bare Rh(111), band of the in-plane vibration of H bonded to three Rh (the lower in wavenumber of 2 such; one mode per cell) at the reacting site before the step Br* + H* → HBr (earlier: HBr dissociates at a bond to H), 1.0 nm² cell by DFT-PBEsol (remark: such values missed their lab check in r2SCAN+rVV10) → harm. freq. 779 cm⁻¹
the reaction HI* → H* + I* on Si-terminated tetragonal MoSi2(112) precovered with 6.5 I per nm², 1.24 nm² cell by optB88-vdW//rev-vdW-DF2 (remark: the same calculation in rev-vdW-DF2 missed its lab check on clean surfaces' barriers; the surface itself rearranges; the layer rearranges into a lower form than its reference; the layer rearranges into a higher form than its reference, and a lower one may exist; the layer has a lower arrangement that the search missed) → reverse barrier referenced to the products adsorbed separately 0.83 eV
gallium nitride, defect pair of a B-for-Ga substitution and a Ca-for-Ga substitution, charge -1, Cs symmetry, local vibrational mode: the 5th highest of 8 found about its light atoms, mostly of atoms other than the defect's B, in a phonon gap by DFT (r2SCAN) (remark: the structure may be metastable in r2SCAN) → normalized kinetic energy distribution (KED) weight in the mode for a neighboring N atom 1.46 Å away from the defect's B 0.48, mode kinetic energy fraction on N at 1.56 Å from the defect B atom (higher value of 2 such neighbors) 0.12, fractional contribution to the mode's kinetic energy from the smaller contributor of 2 nitrogen atoms 1.56 Å from the defect's boron 0.11, mode KE fraction on one nearby Ca 0.07, mode KE fraction on one nearby N 0.02
β-gallium(III) oxide, defect pair of a Mg-for-Ga substitution and a N-for-O substitution, charge 0, on the O site with 3 Ga at 1.84 to 1.94 Å and the Ga site with 6 O at 1.94 to 2.07 Å, atom: Ga with 3 O at 1.84 to 1.88 Å and 1 N at 1.93 Å, 1.9 Å from the defect by PBEsol ΔSCF on r²SCAN geometries (remark: such values missed their lab check, which had only other elements) → Ga 2p binding energy shift with respect to the corresponding site in the pristine bulk -0.02 eV, Ga 2p core-level binding energy shift relative to the average over Ga sites in the perfect crystal 0.05 eV
lone aluminum adatom at an A step on Al(111) whose edge has silver in every second site by transition-state theory on RPBE with r²SCAN+rVV10's prefactor (remark: the same calculation in r2SCAN+rVV10 missed its lab check on barriers; the adatom is metastable, as it's lower once it enters or rearranges the surface; the added element's arrangement is assumed; the prefactor is assumed, and may be tenfold off; only a scale, as the barrier is under 3 kT) → rate constant k(25 °C) per path for descent of the step by the exchange mechanism 9.6e+11 s⁻¹, rate constant k(100 °C) per path for descent of the step by the exchange mechanism 1.2e+12 s⁻¹, rate constant k(250 °C) per path for descent of the step by the exchange mechanism 1.5e+12 s⁻¹, rate constant k(400 °C) per path for descent of the step by the exchange mechanism 1.8e+12 s⁻¹
polar Pca2₁ Hf$_{0.5}$Zr$_{0.5}$O$_2$ with cation-site Sc and anion-site H fractions of 6.25% and 3.12% respectively, at zero stress, single quasirandom Hf$_{15}$Zr$_{15}$Sc$_2$O$_{62}$H$_2$ supercell without domain walls, tensor axes: 1 long axis, 3 along P (P = 0 in fluorite) by r²SCAN+rVV10 (remark: not checked against measurements) → elastic constant C$_{11}$ 385 GPa, elastic constant C$_{22}$ 391 GPa, elastic constant C$_{33}$ 388 GPa, elastic constant C$_{23}$ 129 GPa, elastic constant C$_{13}$ 114 GPa, elastic constant C$_{12}$ 148 GPa
aluminum nitride, defect pair of an O-for-N substitution and a Zr-for-Al substitution, charge +1, spin 1/2, about Cs symmetry, nucleus: N with 4 Al at 1.90 to 2.00 Å and 1 Zr at 2.69 Å, 2.69 Å from the atom with the most spin by DD-PBE0 on HSE06 geometries → ¹⁴N Fermi contact hyperfine constant 2.82 MHz, dipolar hyperfine coupling T of ¹⁴N (A∥ = A$_{iso}$ + 2T) 0.90 MHz, ¹⁴N nuclear quadrupole coupling constant 0.77 MHz, net unpaired spin inside the atomic Voronoi polyhedron 0.026 electrons
cleavage of the Sn–O bond by H$_2$SO$_4$ in water for the Sn(OH)$_3$-OSn(OH)$_3$ cluster model of SnO$_2$, microsolvated by 3 additional H2O, c(preassociated etchant) = 1 mol/L, entering ligand first adds to the metal center by LC-ωPBE-D3(BJ)/SMD//B3LYP-D4 (remark: this method missed its lab check; includes the metal's uptake of water; the metal may hold too few waters; forms with a further bridge, which can be much lower, were left out) → free energy of the product complex with respect to the isolated reactants at 25 °C -101.9 kJ mol⁻¹
a-InGaO (In:Ga = 1:2), Ga atom (bonded to 4 O; to 5 O without the defect; 2.37 Å from the defect) at an O vacancy (charge 0; the missing O was bonded to 1 In and 2 Ga; nearest metals In at 1.6 Å, Ga at 1.7 Å, Ga at 2.4 Å, Ga at 3.2 Å and Ga at 3.7 Å) by DFT (r2SCAN) (remark: such values missed their lab check; a learned potential made the glass) → ⁷¹Ga quadrupole coupling constant (C_Q) 30.4 MHz, quadrupolar asymmetry 0.24
N on O's site in amorphous In-Ga-Zn oxide (In:Ga:Zn = 2:1:3), at an O site originally bonded to Ga at 1.86 Å, Zn at 1.95 Å, Ga at 1.95 Å by DFT (r2SCAN) (remark: a learned potential made the glass; not checked against measurements, and a related check on crystals missed; a single hole may be bound too weakly; one site in one model) → effective two-electron correlation energy (U_eff) -0.56 eV
bare monoclinic HfO2(001), surface Hf atom (bonded to 6 O, and to O of the adsorbate; 1.0 Å below the adsorbate-free surface's top heavy atom) beside reacted Si(OEt)4 (split into C6H15O3Si (on Hf and O) and C2H5O (on Hf)), coverage 0.95 per nm² by PBEsol ΔSCF on r²SCAN+rVV10 geometries (remark: its lab check passed, but had no case like this; the surface is metastable, as it has a lower form; other products may be lower; less sure for a transition metal in a compound) → Hf 4f7/2 chemical shift referenced to the substrate's own Hf 4f7/2 line -0.14 eV
amorphous SiO2 with 2.1 OSiMe3 and 2.1 OH per nm², etch step (*O)3Si(OH) + HF(g) + NH3(g) → (*O)3SiF + H2O(g) + NH3(g) (HF replacing OH, with NH3 as the proton's relay), at the Si that starts bonded to O at 1.60, O at 1.61, O at 1.62 and O at 1.65 Å, whose 1.62 Å bond breaks, 1.45 nm² cell by HSE06-D3(BJ)//r²SCAN+rVV10 with a ωB97M-V cluster correction (remark: r2SCAN+rVV10 missed its lab check on barriers; one patch of a glass that a learned potential made; one site of one small amorphous model) → transition-state energy minus the sum of the isolated reactant energies -0.37 eV, backward barrier from the surface-bound products 0.84 eV
4H-silicon carbide, defect pair of a Mg-for-Si substitution and a Sc-for-Si substitution, 4H polytype, charge 0, spin 3/2, on the hexagonal site of Si and the quasi-cubic site of Si, about Cs symmetry, nucleus: Si with 4 C at 1.82 to 1.89 Å, 1.82 Å from the atom with the most spin, mean of 2 alike by hybrid DFT (HSE06) (remark: the ground state is unsure; the isotropic part lacks core polarization) → ²⁹Si isotropic hyperfine coupling constant 9.77 MHz, anisotropic part b of the silicon-29 hyperfine interaction (where A∥ = a + 2b) 0.19 MHz
a-GaZnO (Ga:Zn = 5:1), O atom (bonded to 3 Ga; 3.73 Å from the defect) at interstitial H (charge -1; as H on metal; nearest metals Ga at 1.6 Å, Ga at 2.3 Å, Ga at 2.6 Å, Ga at 3.0 Å and Ga at 3.2 Å) by DFT (r2SCAN) (remark: such values missed their lab check; a learned potential made the glass; usually not the lowest form at this charge) → ¹⁷O quadrupole coupling constant (C_Q) 3.97 MHz, quadrupolar asymmetry 0.58
reaction MoH2Cp2* → MoH2(Cp)* + (Cp)* on Mo(110) precovered with 10.3 CO per nm², slab cell with a surface area of 1.75 nm² by RPBE//rev-vdW-DF2 (remark: the saddle has no imaginary mode on a rigid slab; any barrier to entering the layer is left out) → apparent activation energy relative to the gas-phase reactant 2.88 eV
gaseous YCl2(NHtBu), name: (tert-butylamido)dichloroyttrium by ωB97X-D3(BJ) → zero-point energy correction 3.810 eV
cubic SrTiO3 (Pm-3m) with Sn on 3.7% of the Ti sites (6.2×10²⁰ cm⁻³), periodic array of neutral dopants, at the undoped r2SCAN lattice, no spin-orbit coupling by TASK on r²SCAN geometries (remark: not checked against measurements; forms that distort the whole host were lower) → conduction band edge shift ΔE$_c$ on doping (lowest split level) 0.027 eV, lowest-sublevel spectral weight of the split conduction band minimum (CBM) 80 %, doping-induced energy shift of the second level from the bottom of the split CB edge manifold 0.304 eV, spectral weight (split conduction band edge, 2nd-lowest level) 15 %
HfZrO4 in Pc, Mg on Hf's site next to a vacancy of O, on the O site with 2 Hf + 1 Zr neighbours at a mean 2.11 Å, net spin 0 μB at charge +2 and 1 μB at charge +1 by DFT (r2SCAN) (remark: one charge is never the lowest (negative U); from an extrapolated curve; such values missed their lab check) → relaxation energy in charge state +2, from the equilibrium geometry of charge state +1 2.17 eV, relaxation energy in charge state +1, from the equilibrium geometry of charge state +2 4.05 eV
gaseous SbH2(iPr), name: dihydrido(isopropyl)antimony by binary-encounter-Bethe (BEB) theory on G0W0 levels//ωB97X-D3(BJ) (remark: not checked against measurements) → ⟨σ$_{ion}$ v⟩ for Maxwellian electrons at kT_e = 2 eV 5.4e-16 m³/s, ⟨σ$_{ion}$ v⟩ for Maxwellian electrons at kT_e = 3 eV 4e-15 m³/s, ⟨σ$_{ion}$ v⟩ for Maxwellian electrons at kT_e = 5 eV 2.4e-14 m³/s, ⟨σ$_{ion}$ v⟩ for Maxwellian electrons at kT_e = 10 eV 1.1e-13 m³/s
gaseous CrO(OH)Cl2I by PW6B95-D3(BJ)//ωB97X-D3(BJ) (remark: the singlet is spin-contaminated, so the true gap may be twice this; hybrids probably favor this open-shell state too much) → singlet–triplet gap (E$_S$ − E$_T$) 1.4 kJ mol⁻¹
amorphous InGaZnO_x (In/Ga/Zn molar ratio 1/2/1), O atom (bonded to 2 Ga and 1 Zn; 3.36 Å from the defect) at an O vacancy (charge +2; the missing O was bonded to 1 In, 1 Ga and 1 Zn; nearest metals Zn at 2.5 Å, In at 2.8 Å, Ga at 2.9 Å, Ga at 3.2 Å and Zn at 3.3 Å) by DFT (r2SCAN) (remark: not checked against measurements; a learned potential made the glass; without the cell's charged background, about 0.2 eV higher per unit of positive charge; with the core hole its sign may differ) → initial-state chemical shift of the O 1s binding energy from its mean in the defect-free film -0.37 eV, defect-induced initial-state shift in the O 1s binding energy of the same atom 0.12 eV
the aqueous cleavage of the Si-O bond of SiH2(GeH3)-OH (a cluster model of SiGe) by water, 3 further explicit waters, in pure water, associative path by DLPNO-CCSD(T)/CBS//B3LYP-D4 plus ωB97M-V/SMD solvation (remark: this method missed its lab check) → ΔG(separated reactants → reactant complex) at 25 °C 17.6 kJ mol⁻¹, G(adduct intermediate) − G(separated reactants) at 25 °C 100.4 kJ mol⁻¹, free energy of the product complex with respect to the isolated reactants at 25 °C 16.5 kJ mol⁻¹
(110) surface of germanium with one H atop every top-layer Ge atom, etch step Cl2(g) → Cl (on a further H) + Cl (on the site's own Ge and its neighbour Ge), with the surface's Ge-Ge (the named bond) and Ge-Ge and Ge-H parted, which frees HCl (the first reaction of Cl2 near the Ge-Ge back bond of (*Ge)(*GeH)GeCl2; once the site has reacted with 1 HCl), 1.36 nm² slab cell by HSE06-D3(BJ)//r²SCAN+rVV10 (remark: not checked against measurements) → E$_{ads}$ before reaction (negative = bound) -0.29 eV, reaction energy relative to the separated reactants -1.29 eV
layered hexagonal (held flat) Zn0.67Mg0.33O with Al on 12.5% of the cation sites and compensating vacancies on 6.25% of the cation sites, stress-free, one quasi-random Zn23Mg16Al6O48 cell by DFT (LDA) (remark: not checked against measurements) → a-axis lattice constant 3.384 Å, unit-cell dimension along the c axis 4.219 Å
AlCpCl adsorbed on Al/Ru-terminated RuAl(110) by rev-vdW-DF2 (remark: this method missed its lab check; an adsorbate's ring lies on the surface, and has nearly left its metal; some starts fell apart, so it may be short-lived) → ΔE$_f$ [Al(s), CH$_4$(g), HCl(g), H$_2$(g) reference] 1.91 eV
pyridine adsorbed on diamond(111), with one H on each top C atom, coverage 1.14 per nm², intact by r²SCAN+rVV10 → net QTAIM charge of the adsorbate -0.01 e, vacuum level shift ΔE$_{vac}$ due to adsorption -0.08 eV
the aqueous oxidation of the Ge-Si bond of GeH(SiH3)(OH)-SiH3 (a cluster model of SiGe) by H2O2 with HCl, 3 further explicit waters, etchant at 1 mol/L, its parts already together, an alternative to the lowest path found, multistep oxidation by LC-ωPBE-D3(BJ)/SMD//B3LYP-D4 (remark: this method missed its lab check; ωB97M-V's barriers for Ge and SiGe are far above those from measured etch rates) → free energy of activation ΔG$_{act}$ (25 °C, max. rise from reactants or any prior minimum) 114.8 kJ mol⁻¹
rutile TiO2 with 1 Mg for Ti and 2 Sb for Ti in 16 formula units, lowest arrangement found, stress-free, space group Cm, the ideal rutile cell's axes a ≤ b, single domain at 0 K and fixed strain by r²SCAN+rVV10 with PBEsol's Born charges and ε∞ (remark: this method missed its lab check; the rutile cell can't hold a distortion that may lower it; a very soft mode makes the permittivity uncertain along one axis; functionals disagree on whether it's polar; the cell is polar, so this may be a frozen ferroelectric's response; its symmetry isn't settled; undoped rutile TiO2 comes out much too soft) → smallest principal component of the static permittivity tensor 489, second-largest principal static dielectric constant 700, lower bound on the highest principal static permittivity 1600
adsorbate-free Ru(0001), F atom (bonded to S, and to Ru of the surface; one of 2 alike) of intact adsorbed SF4, 0.99 nm⁻² coverage by RPBE ΔSCF on r²SCAN+rVV10 geometries (remark: not checked against measurements; at best metastable, as a reacted form is lower) → ΔE$_B$(F 1s) + Φ(adsorbate-free surface), relative to gaseous SF$_4$ F bonded to S at 1.66 Å -3.99 eV
S-substituted GaP (F-43m, 1.56% S occupancy on the P site, 3.9×10²⁰ cm⁻³), periodic neutral impurities, r2SCAN lattice of the undoped host, spin-orbit coupling neglected by LAK on r²SCAN geometries (remark: not checked against measurements) → v$_{doped}$/v$_{undoped}$ (band velocity at the Fermi surface, supercell folding corrected) 0.99, spectral weight of the band crossing E$_F$ after unfolding 81 %, S-projected weight of the band at E$_F$ 3.6 %, band weight on replaced host atom (undoped, at FS) 0.6 %
O absorbed interstitially beneath the Ni-terminated (100) surface of δ-phase Ni$_2$Si, in the b < a < c setting, O surface density 1.9 atoms/nm², most stable site at depth d, 2.15 Å ≤ d ≤ 4.3 Å by rev-vdW-DF2 (remark: this method missed its lab check on pure metals) → energy with respect to surface-adsorbed O 2.58 eV
amorphous InGaZnO_x (In/Ga/Zn molar ratio 5/1/3), O atom (bonded to 2 In and 1 Zn; 3.88 Å from the defect) at interstitial H (charge -1; as a hydroxyl; nearest metals In at 2.5 Å, In at 2.5 Å, Zn at 2.5 Å, In at 2.6 Å and In at 2.7 Å) by DFT (r2SCAN) (remark: such values missed their lab check; a learned potential made the glass; it may ionize in a larger cell; metals trap two of the electrons, and in HSE06 such forms are almost never as stable as charge +1; includes a lasting rearrangement of the glass) → ¹⁷O quadrupole coupling constant (C_Q) 4.63 MHz, quadrupolar asymmetry 0.46